Computed values

crystal, case, theory, remark, reaction energy from separated reactants to separated products [eV]
a Si dangling bond (backed by three N) near the interface of Si3N4 on GaN(1-100), "5.0 Å into the amorphous Si3N4 from interface 2, total charge 0, reaction: Si• + H2 → Si-H + H", LC-ωPBE, one path at one site in one model; the bonds that change differ from those named; an end point may not be fully relaxed; not checked against measurements, 0.65
•Si≡Si3 defect near the HfSiO4/Si(001) interface, "0.6 Å into the Si from interface 1, the upper (001) face of Si against HfSiO4, total charge 0, reaction: Si• + H2 → Si-H + H", r²SCAN, one path at one site in one model; the same calculation in HSE06 missed its lab check, 1.24
SiO2/Si0.75Ge0.25(110) interface with the Si0.75Ge0.25 strained to Si, "Si dangling bond (backed by three Si, a centre of the Pb family) near the interface, 0.9 Å into the Si0.75Ge0.25 from interface 1, total charge 0, reaction: Si• + HCl → Si-Cl + H", r²SCAN, one path at one site in one model; not checked against measurements, 0.72
"dangling bond on a Ga atom back-bonded to two As and one O, near the interface between Al2O3 and GaAs(001) terminated by Ga", "0.8 Å into the GaAs from interface 1, the upper cation-terminated (001) face of GaAs against Al2O3, total charge 0, reaction: Ga• + H2 → Ga-H + H", r2SCAN+rVV10, one path at one site in one model; not checked against measurements, 1.45
silicon dangling bond with O_2Ge back-bonds near the interface of a SiO2 layer on Ge(001), "1.1 Å into the amorphous SiO2 from interface 2, total charge 0, reaction: Si• + HF → Si-F + H", RPBE, one path at one site in one model; not checked against measurements, -0.11
"a C dangling bond (backed by three Si, a C adatom over a second-layer C) near the interface of SiO2 on the polar faces of 4H-SiC (model 2)", "0.5 Å into the amorphous SiO2 from interface 1, the Si face, (0001), of 4H-SiC against SiO2, total charge 0, reaction: C• + H2 → C-H + H", r²SCAN, one path at one site in one model; the same calculation in HSE06 missed its lab check, 0.06
a Ga dangling bond (backed by three N) near the interface of Si3N4 on the polar faces of Al0.25Ga0.75N, "0.6 Å into the Al0.25Ga0.75N from interface 1, the metal face, (0001), of Al0.25Ga0.75N against Si3N4, total charge 0, reaction: Ga• + HF → Ga-F + H", HSE, "one path at one site in one model; a carrier stays in the bands, so the reacting atoms have another charge; not checked against measurements", -0.19
Si dangling bond (back-bonded to two Ge and one O) near the HfO2/SiO2/Si0.75Ge0.25(001) interface with Si0.75Ge0.25 strained to Si, "0.4 Å into the Si0.75Ge0.25 from interface 4, the lower (001) face of Si0.75Ge0.25 against SiO2, total charge 0, reaction: Si• + HF → Si-F + H", HISS, one path at one site in one model; an end point may not be fully relaxed; not checked against measurements, -0.41